With transition-state theory on HSE06-D3(BJ)//r2SCAN+rVV10, we obtain for the etch step (*O)3Si(OH) + HF(g) + MeOH(g) → (*O)3SiF + CH3OH(g) + H2O(g) (HF replacing OH, with MeOH as the proton's relay) on amorphous SiO2 with an OH coverage of 4.1 nm⁻² (site with one Si atom initially bonded to four O atoms (1.59, 1.61, 1.64, 1.65 Å), 1.45 nm² surface cell) (remark: r2SCAN+rVV10 missed its lab check on barriers; one patch of a glass that a learned potential made; one site of one small amorphous model; the products lie above the transition state; the surface is metastable, as it has a lower form) a log10 of the rate constant of crossing the barrier in s⁻¹ (from the adsorbed state, 25 °C) of -6.8, a log10 of the rate constant of crossing the barrier in s⁻¹ (from the adsorbed state, 250 °C) of 1.2 and a log10 of the rate constant of crossing the barrier in s⁻¹ (from the adsorbed state, 600 °C) of 5.5.